Os2O5Cl2 (space group I4/mmm, tetragonal) | r²SCAN | magnetization M 0.0 μ_B/atom